Computed values

cleavage of the Si–N bond in the silicon nitride model cluster Si(OH)3-N(SiH3)2 by aqueous OH⁻ in the presence of N(CH3)4⁺, microsolvated by 3 additional H2O, c(preassociated etchant) = 1 mol/L, associative path by ωB97M-V/C-PCM//B3LYP-D4 (remark: this method missed its lab check) => Gibbs energy of the reactant complex relative to the separated reactants (25 °C) -36.0 kJ/mol, Gibbs energy of the first transition state relative to the separated reactants (Si-O forms, 25 °C) 24.0 kJ/mol, Gibbs energy of the intermediate relative to the separated reactants (adduct, 25 °C) -3.2 kJ/mol, Gibbs energy of the second transition state relative to the separated reactants (Si-N breaks and H transfer, 25 °C) 39.8 kJ/mol, Gibbs energy of the product complex relative to the separated reactants (25 °C) -51.9 kJ/mol
HF2⁻-induced splitting of Sn(OH)3-OSn(OH)3 (SnO2 model cluster) at its Sn–O bond under aqueous conditions, 1 further explicit water, etchant at 1 mol/L, a path on which the metal first binds the new group by LC-ωPBE-D3(BJ)/SMD//B3LYP-D4 (remark: this method missed its lab check; includes the metal's uptake of water; the metal may hold too few waters; with so few waters the separated reactants lie too high, so the etchant seems too reactive; forms with a further bridge, which can be much lower, were left out) => Gibbs energy of the reactant complex relative to the separated reactants (25 °C) -21.4 kJ/mol, Gibbs energy of the first transition state relative to the separated reactants (Sn-F forms, 25 °C) -12.6 kJ/mol, Gibbs energy of the first intermediate relative to the separated reactants (with the bond whole and a new group other than water on the metal, 25 °C) -50.7 kJ/mol, Gibbs energy of the second transition state relative to the separated reactants (H transfer, 25 °C) -44.2 kJ/mol, Gibbs energy of the second intermediate relative to the separated reactants (with the bond whole and a new group other than water on the metal, 25 °C) -68.9 kJ/mol, Gibbs energy of the third transition state relative to the separated reactants (Sn-F forms and H transfer, 25 °C) -51.1 kJ/mol
HF-assisted hydrolysis of the Si-Br bond of SiH2(SiH3)-Br (cluster model of halogen-etched Si) in water, 3 additional explicit water molecules, 1 M etchant, associative mechanism by PBE0-D3(BJ)/SMD//B3LYP-D4 (remark: this method missed its lab check) => Gibbs energy of the reactant complex relative to the separated reactants (25 °C) 29.1 kJ/mol, Gibbs energy of the intermediate relative to the separated reactants (adduct, 25 °C) 15.8 kJ/mol, Gibbs energy of the second transition state relative to the separated reactants (Si-Br breaks and 2 H transfers, 25 °C) 15.7 kJ/mol, Gibbs energy of the product complex relative to the separated reactants (25 °C) -4.0 kJ/mol
Si-O scission by HF with H3PO4 (aqueous, SiO2 modeled as the cluster Si(OH)2F-OSiH3), microsolvated by 3 additional H2O, c(preassociated etchant) = 1 mol/L, associative path by ωB97M-V/SMD//B3LYP-D4 (remark: this method missed its lab check) => Gibbs energy of the reactant complex relative to the separated reactants (25 °C) 23.4 kJ/mol, Gibbs energy of the first transition state relative to the separated reactants (Si-F forms, 25 °C) 45.8 kJ/mol, Gibbs energy of the first intermediate relative to the separated reactants (adduct, 25 °C) 24.3 kJ/mol, Gibbs energy of the second transition state relative to the separated reactants (H transfer, 25 °C) 40.4 kJ/mol, Gibbs energy of the second intermediate relative to the separated reactants (adduct, 25 °C) 28.2 kJ/mol, Gibbs energy of the product complex relative to the separated reactants (25 °C) 30.2 kJ/mol
Si-O bond-breaking reaction in wet etching of borosilicate glass (modeled as a Si(OH)3-OB(OH)2 cluster) by aqueous OH⁻, 3 additional explicit water molecules, 1 M etchant, associative mechanism by PBE0-D3(BJ)/SMD//B3LYP-D4 (remark: this method missed its lab check) => Gibbs energy of the reactant complex relative to the separated reactants (25 °C) -31.3 kJ/mol, Gibbs energy of the first transition state relative to the separated reactants (Si-O forms and H transfer, 25 °C) 28.7 kJ/mol, Gibbs energy of the intermediate relative to the separated reactants (adduct, 25 °C) 3.4 kJ/mol, Gibbs energy of the second transition state relative to the separated reactants (Si-O breaks, 25 °C) 20.7 kJ/mol, Gibbs energy of the product complex relative to the separated reactants (25 °C) -31.9 kJ/mol
aqueous-phase scission of the titanium–oxygen bond in Ti(OH)3-OTi(OH)3 (a molecular model for TiO2) by the Cl⁻ ion, microsolvated by 3 extra waters, 1 mol/L etchant, metal binds the entering ligand first by LC-ωPBE-D3(BJ)/SMD//B3LYP-D4 (remark: this method missed its lab check; includes the metal's uptake of water; the metal may hold too few waters; forms with a further bridge, which can be much lower, were left out) => Gibbs energy of the reactant complex relative to the separated reactants (25 °C) -0.8 kJ/mol, Gibbs energy of the first transition state relative to the separated reactants (Ti-Cl forms, 25 °C) 52.1 kJ/mol, Gibbs energy of the intermediate relative to the separated reactants (with the bond whole and a new group other than water on the metal, 25 °C) 29.8 kJ/mol, Gibbs energy of the second transition state relative to the separated reactants (Ti-O breaks, 25 °C) 55.1 kJ/mol, Gibbs energy of the product complex relative to the separated reactants (25 °C) 40.6 kJ/mol
aqueous-phase scission of the silicon–oxygen bond in Si(OH)3-OSiH3 (a molecular model for SiO2) by H2O2 (whose oxygen–oxygen bond stays intact), 3 additional explicit water molecules, 1 M etchant, associative mechanism by ωB97M-V/C-PCM//B3LYP-D4 (remark: this method missed its lab check) => Gibbs energy of the reactant complex relative to the separated reactants (25 °C) 17.9 kJ/mol, Gibbs energy of the intermediate relative to the separated reactants (adduct, 25 °C) 82.0 kJ/mol, Gibbs energy of the second transition state relative to the separated reactants (Si-O breaks and H transfer, 25 °C) 88.4 kJ/mol, Gibbs energy of the product complex relative to the separated reactants (25 °C) 43.8 kJ/mol
aqueous cleavage of the Zn-O bond of Zn(OH)(H2O)2-OIn(OH)2(H2O) (a cluster model of an oxide of In, Ga, Zn or Sn, such as IGZO or ITO) by H2O2 (keeping its O-O bond), microsolvated by 3 extra waters, 1 mol/L etchant, metal binds the entering ligand first by ωB97M-V/SMD//B3LYP-D4 (remark: this method missed its lab check; includes the metal's uptake of water; the metal may hold too few waters; forms with a further bridge, which can be much lower, were left out) => Gibbs energy of the reactant complex relative to the separated reactants (25 °C) -6.0 kJ/mol, Gibbs energy of the first transition state relative to the separated reactants (Zn-O forms and 2 H transfers, 25 °C) 21.1 kJ/mol, Gibbs energy of the intermediate relative to the separated reactants (with the bond whole and a new group other than water on the metal, 25 °C) -3.4 kJ/mol, Gibbs energy of the second transition state relative to the separated reactants (Zn-O breaks, 25 °C) 25.8 kJ/mol, Gibbs energy of the product complex relative to the separated reactants (25 °C) 14.9 kJ/mol
breaking of the Si-O bond in a cluster model of SiO2, SiF3-OSi(OSiH3)3, by HF with H3O⁺ participation in the aqueous phase, microsolvated by 3 additional H2O, c(preassociated etchant) = 1 mol/L, associative path by LC-ωPBE-D3(BJ)/SMD//B3LYP-D4 (remark: this method missed its lab check) => Gibbs energy of the reactant complex relative to the separated reactants (25 °C) 37.0 kJ/mol, Gibbs energy of the first transition state relative to the separated reactants (Si-F forms and H transfer, 25 °C) 49.9 kJ/mol, Gibbs energy of the first intermediate relative to the separated reactants (adduct, 25 °C) 32.5 kJ/mol, Gibbs energy of the second transition state relative to the separated reactants (Si-O forms, 25 °C) 45.1 kJ/mol, Gibbs energy of the second intermediate relative to the separated reactants (adduct, 25 °C) 34.8 kJ/mol, Gibbs energy of the third intermediate relative to the separated reactants (adduct, 25 °C) 22.6 kJ/mol
aqueous Hf–N bond scission via acid hydrolysis with H3O⁺ in a Hf(OH)3-NH2 cluster representing the oxidized surface of hafnium nitride, 3 additional explicit water molecules, 1 M etchant, hydrolysis by ωB97M-V/SMD//B3LYP-D4 (remark: this method missed its lab check; includes the metal's uptake of water; the metal may hold too few waters) => Gibbs energy of the reactant complex relative to the separated reactants (25 °C) -147.3 kJ/mol, Gibbs energy of the transition state relative to the separated reactants (Hf-N breaks, 25 °C) -94.9 kJ/mol, Gibbs energy of the product complex relative to the separated reactants (25 °C) -136.1 kJ/mol
aqueous cleavage of the Si-B bond of SiH2(OH)-BH3⁻ (a cluster model of boron-doped silicon) by HF, reactants plus 3 explicit H2O, etchant conc. 1 M, direct non-adduct route by ωB97M-V/C-PCM//B3LYP-D4 (remark: this method missed its lab check) => Gibbs energy of the reactant complex relative to the separated reactants (25 °C) 13.5 kJ/mol, Gibbs energy of the first transition state relative to the separated reactants (H transfer, 25 °C) 77.2 kJ/mol, Gibbs energy of the intermediate relative to the separated reactants (with the bond whole, 25 °C) 23.5 kJ/mol, Gibbs energy of the product complex relative to the separated reactants (25 °C) -91.7 kJ/mol
H3O⁺-mediated Zr–O bond hydrolysis in Zr(OH)3–OZr(OH)3 (ZrO2 cluster model) in aqueous solution, 3 additional explicit water molecules, 1 M etchant, hydrolysis by ωB97M-V/SMD//B3LYP-D4 (remark: this method missed its lab check; includes the metal's uptake of water; the metal may hold too few waters; forms with a further bridge, which can be much lower, were left out) => Gibbs energy of the reactant complex relative to the separated reactants (25 °C) -83.7 kJ/mol, Gibbs energy of the transition state relative to the separated reactants (Zr-O breaks, 25 °C) -25.6 kJ/mol, Gibbs energy of the product complex relative to the separated reactants (25 °C) -72.0 kJ/mol